{"formula": "Co2Ni6Cu3", "sg": "R-3m", "xc": "DFT-r2SCAN", "rigidity modulus [GPa]": 89, "Young's modulus [GPa]": 234}
{"formula": "hexagonal KSr(CO3)F", "sg": "P-6m2", "xc": "DFT-r2SCAN", "rigidity modulus [GPa]": 24, "Young's modulus [GPa]": 62}
{"formula": "UTaC2", "sg": "R-3m", "xc": "DFT-r2SCAN", "rigidity modulus [GPa]": 153, "Young's modulus [GPa]": 375}
{"formula": "tetragonal Mg2HgZnSe4", "sg": "I-42m", "xc": "r²SCAN+rVV10", "rigidity modulus [GPa]": 18, "Young's modulus [GPa]": 49}